* ordered AlAs<sub>0.5</sub>Sb<sub>0.5</sub>(11-20) surface in P3m1, 6.3 Å thin film: DFT-PBEsol surface formation energy 0.62 J m-2
* ordered TiSi<sub>0.5</sub>Ge<sub>0.5</sub>(100) surface in C2/m, 8.7 Å thin film: DFT-r2SCAN E<sub>vac</sub> − E<sub>F</sub> 3.71 eV
* C in R-3m: rev-vdW-DF2 a 2.465 Å, lattice parameter c 20.49 Å, ρ 2.219 g cm⁻³, mean nearest-neighbor separation 1.423 Å, mean spacing of neighbouring layers 3.415 Å; vs experiment: C (graphite, P63/mmc): density 2300 kg/m³, or 2.3 g/cm³ (293 K)
* Br1 Cr1 S1 in Pmmn, 2D sheet, number of layers: 1: DFT (LDA) VBM depth below vacuum 6.02 eV
* Pb1 S1 Se1 Zn1(11-20) surface in P3m1, 7.9 Å thin film: DFT (LDA) (remark: doubtful: the cells may differ in a second way, such as a distortion that only some of them made, so their differences needn't come from the stated change) surface formation energy 0.28 J m-2
* C2 Si1 Zr1(11-20) surface in P6<sub>3</sub>mc, 6.7 Å thin film: HSE06@PBE VBM depth below vacuum 3.95 eV
* FeCo3B2 in Fmm2, (110) surface, 3.6 Å film: DFT-PBE mean nearest-neighbor separation 1.970 Å, extent of the slab's atomic coordinates along the surface normal 2.418 Å, minimum nearest-neighbour distance 1.820 Å
* Ni3 Sb2 Sn2(110) surface in C2/m, 11.4 Å thin film: PW91 E<sub>vac</sub> − E<sub>F</sub> 4.33 eV
* BiSbI6 in R3: PBE+D3(BJ) a 7.458 Å, lattice parameter c 20.54 Å, ρ 5.500 g cm⁻³, mean nearest-neighbor separation 3.042 Å, mean spacing of neighbouring layers 6.846 Å
* BiSbSe3 in R3m, sheet, 1 layer: PBE+D3(BJ) (remark: doubtful) electron affinity χ 4.94 eV
* ordered Mg<sub>0.5</sub>Zn<sub>0.5</sub>O in C2/m: HSE06@PBE calculated largest gap near E<sub>F</sub> 3.788 eV, calculated HOMO-LUMO gap 3.788 eV; vs experiment: Mg0.5Zn0.5O (alloy): band gap 4.5 eV (film)
* NaLaOSe in R3m, I substituting for Se, 1 in 13: MACE-MPA-0 (machine-learned potential) substitution energy 0.48 eV
* In5P4Sb in I-4, neutral Sb interstitial, 30-atom cell, from the pure elements: PBE+D3(BJ) (remark: doubtful: it includes the strain energy of another functional's geometry) energy of formation 3.37 eV
* PbS in P63mc, (11-20) surface, 4.1 Å film: revPBE VBM depth below vacuum 4.62 eV; vs experiment: PbS (Fm-3m): ionisation energy 5 eV (photoemission threshold)
* CuAl2-type Zr<sub>2</sub>Rh, Zr<sub>Rh</sub><sup>×</sup> center, rhodium-rich, 24 atoms/cell: DFT-r2SCAN energy of formation 3.94 eV
* Cu3Au-type PtCu<sub>3</sub>: DFT-PBE density of states within about 0.4 eV of the Fermi energy 0.412 states/eV per atom
* C6 Hf1 Si3 Ti2 in P31m, V<sub>Ti</sub><sup>×</sup> center, 36-atom simulation cell, with respect to the elemental phases: DFT-PBE energy of formation 7.31 eV
* As3 Ga1 In4 P2 in Imm2: DFT-PBE calculated band gap 0.00 eV
* ReSTe in I-4m2, neutral sulfur-on-rhenium antisite defect, 24 atoms/cell: DFT-PBEsol (remark: doubtful) total spin magnetic moment of the cell 0.428 Bohr magnetons, largest on-site spin moment 0.111 Bohr magnetons
* Ca2 Cu1 Ge1 in Amm2: DFT-PBEsol density of states within about 0.4 eV of the Fermi energy 0.573 states/eV per atom
* Cd1 Mn1 S2 in R3m: DFT-PBE (remark: not the ground state; doubtful) calculated band gap 0.46 eV; vs experiment: Mn0.5Cd0.5S (alloy): optical gap 2.24 eV (powder, direct-gap plot, (αhν)^2, diffuse reflectance Tauc plot)
* CaBGeP, (100) film, about 8 Å thick (on the ordered crystal's own axes), with Zr for the outermost Ge: HSEsol electron affinity χ 3.05 eV
* In2AlGaO6 in R3: DFT-PBE (remark: doubtful: it includes the strain energy of another functional's geometry) ΔE<sub>mix</sub> vs. R32 InGaO<sub>3</sub> and R32 InAlO<sub>3</sub> -1.098 meV per atom
* α-cristobalite-like CO<sub>2</sub>(001) surface in P4<sub>1</sub>2<sub>1</sub>2, 8.5 Å thin film: DFT-PBE calculated smallest direct gap 5.758 eV
* B1 Li2 Pt3(001) surface in P4<sub>3</sub>32, 5.1 Å thin film: BLYP density of states within about 0.2 eV of the Fermi energy 0.314 states/eV per atom
* ordered W<sub>0.5</sub>Mo<sub>0.5</sub>O<sub>3</sub> in Pmc2<sub>1</sub>, 2D sheet, 2-layer-thick film: HSE06@PBE calculated smallest direct gap 3.317 eV
* diamond-cubic Ge in Fd-3m, B<sub>Ge</sub> center, 1-in-54 replacement: DFT-r2SCAN (remark: doubtful: it includes the strain energy of another functional's geometry) substitution energy 0.83 eV
* Cd1 S1 Se1 Zn1 in P3m1: DFT-r2SCAN a 4.041 Å, lattice parameter c 6.782 Å
* coesite (SiO2) in C2/c, neutral O vacancy (site 3 of 5), 24-atom cell: MS2 calculated largest gap near E<sub>F</sub> 4.978 eV, calculated HOMO-LUMO gap 4.978 eV; vs experiment: undoped SiO2 (phase not stated): band gap 9.0 eV (300 K)
* beta-MoGe2 in I4/mmm, neutral C interstitial, 27-atom cell: DFT-PBEsol density of states within about 0.4 eV of the Fermi energy 0.274 states/eV per atom
* Rb2SnBr3Cl3 in Fmm2, neutral Cl interstitial, 36-atom cell, from the pure elements: PET-OMat-S (machine-learned potential) energy of formation 1.12 eV
* Mg2GeSiN4 in Pc, neutral Si vacancy, 32-atom cell: PBEsol+D3(BJ) (remark: doubtful: the moment doesn't fit the electron count, so bands are partly filled on this k-mesh) total spin magnetic moment of the cell 2.955 Bohr magnetons, largest on-site spin moment 0.511 Bohr magnetons